First-principles data

formula	symmetry	system	method	remark	result
Al7Te10	R32	on the lattice of Ga7Te10	PBE	-	mean NN distance 2.627 Å; mean distance between the aluminum site and the 4 closest atoms 2.666 Å
Pb3ZrNb2O9	P4mm	+1.6% uniaxial strain along [001], other dimensions held	PBEsol	-	mean NN distance 2.148 Å; min. O–1NN distance 1.965 Å; maximum distance from O to its first-shell neighbors 2.267 Å
27R-SiC	-	+1.6% uniaxial strain along [11-20], other dimensions held	PBEsol	-	mean NN distance 1.890 Å; min. C–1NN distance 1.889 Å; maximum distance from C to its first-shell neighbors 1.901 Å
Bi3AsSeSTe4	-	nanosheet	PBEsol	-	mean NN distance 2.865 Å; distance between the outermost atomic planes 7.355 Å; lattice parameter a 4.140 Å; lattice constant b 7.221 Å; mean distance between the arsenic site and the 6 closest atoms 2.815 Å
CrAlBr6	-	sheet, on the lattice of CrFeBr6	PBEsol	-	mean NN distance 2.491 Å; distance between the outermost atomic planes 2.853 Å; mean distance between the aluminum site and the 6 closest atoms 2.500 Å
Mo2Re	Fmmm	+2% biaxial strain in the (001) plane, other dimensions held	PBEsol	-	mean NN distance 2.703 Å; min. Mo–1NN distance 2.703 Å; maximum distance from Mo to its first-shell neighbors 2.748 Å
HfTi3O8	Cmmm	+2% uniaxial strain along [100], other dimensions held	PBE	-	mean NN distance 1.981 Å; min. Ti–1NN distance 1.967 Å; maximum distance from Ti to its first-shell neighbors 2.048 Å
MoO3	-	nanosheet, +1.5% biaxial strain in its plane	PBEsol	-	mean NN distance 1.764 Å; distance between the outermost atomic planes 6.174 Å; min. Mo–1NN distance 1.673 Å; maximum distance from Mo to its first-shell neighbors 2.176 Å
MgSc2Ga2	P4/mbm	+1.5% biaxial strain in the (001) plane, other dimensions held	r2SCAN	-	mean NN distance 2.730 Å; min. Ga–1NN distance 2.541 Å; maximum distance from Ga to its first-shell neighbors 2.928 Å
ZrO2	Pnma	on the lattice of TiO2	PBEsol	-	mean NN distance 1.969 Å; mean distance between the zirconium site and the 5 closest atoms 2.021 Å
SnSSe	-	sheet	r2SCAN	-	mean NN distance 2.619 Å; distance between the outermost atomic planes 3.196 Å; lattice parameter a 3.757 Å; lattice constant b 6.492 Å; mean distance between the tin site and the 6 closest atoms 2.646 Å
W3Ta5	Cmm2	on the lattice of W3Mo5	r2SCAN	-	mean NN distance 2.704 Å; mean distance between the tantalum site and the 8 closest atoms 2.751 Å
hcp Hf	P63/mmc	-	LDA	doubtful	mean NN distance 3.063 Å; mean distance between the hafnium site and the 12 closest atoms 3.092 Å
In2GaAl2Sb5	Imm2	+1.5% shear strain between [010] and [100]	PBE	-	mean NN distance 2.724 Å; min. In–1NN distance 2.833 Å; maximum distance from In to its first-shell neighbors 2.864 Å
TeBr2	P42/mnm	on the lattice of TeI2	r2SCAN+D3(BJ)	-	mean NN distance 2.807 Å; mean distance between the bromine site and the 2 closest atoms 2.807 Å
PI3	R-3	at 4 GPa	r2SCAN+D3(BJ)	doubtful	mean NN distance 2.555 Å; min. I–1NN distance 2.555 Å; maximum distance from I to its first-shell neighbors 2.555 Å
TiReSSe3	P3m1	on the lattice of NbReSSe3	PBE+D3(BJ)	-	mean NN distance 2.486 Å; mean distance between the titanium site and the 6 closest atoms 2.534 Å
2H-WSSe	-	+2% biaxial strain in the (0001) plane, other dimensions held	PBE+D3(BJ)	-	mean NN distance 2.466 Å; min. S–1NN distance 2.427 Å; maximum distance from S to its first-shell neighbors 2.427 Å
LiCuO	I4/mmm	+2.25% shear strain between [110] and [001]	PBE	-	mean NN distance 1.898 Å; min. Cu–1NN distance 1.864 Å; maximum distance from Cu to its first-shell neighbors 1.864 Å
pyrochlore Lu2Ti2O7	Fd-3m	-3% biaxial strain in the (001) plane, other dimensions held	PBEsol	-	mean NN distance 1.963 Å; min. Lu–1NN distance 2.105 Å; maximum distance from Lu to its first-shell neighbors 2.346 Å
GeSi11	Pmm2	+3% uniaxial strain along [010], other dimensions held	PBEsol	-	mean NN distance 2.374 Å; min. Ge–1NN distance 2.402 Å; maximum distance from Ge to its first-shell neighbors 2.440 Å
Si5C3	P-43m	on the lattice of Ge5C3	PBEsol	-	mean NN distance 2.080 Å; mean distance between the silicon site and the 4 closest atoms 2.137 Å
HfMoN2	P-3m1	+1.6% biaxial strain in the (10-10) plane, other dimensions held	PBE	-	mean NN distance 2.252 Å; min. Mo–1NN distance 2.238 Å; maximum distance from Mo to its first-shell neighbors 2.243 Å
palmierite-type Ba3Nb2O8	R-3m	+1.8% shear strain between [0001] and [1-100]	PBEsol	-	mean NN distance 2.025 Å; min. O–1NN distance 1.835 Å; maximum distance from O to its first-shell neighbors 1.851 Å